When an O atom (bonded to 4 In; 3.41 Å from the defect) at interstitial H (charge +1; as a hydroxyl; nearest metals In at 2.6 Å, In at 2.6 Å, In at 2.9 Å, Ga at 3.1 Å and In at 3.1 Å) in low-density amorphous structure of InGaZnO$_4$ at 5.24 grams per cubic centimetre is calculated with LAK on r2SCAN geometries (remark: such values missed their lab check; a learned potential made the glass), the quadrupole coupling C_Q of ¹⁷O is -2.09 MHz.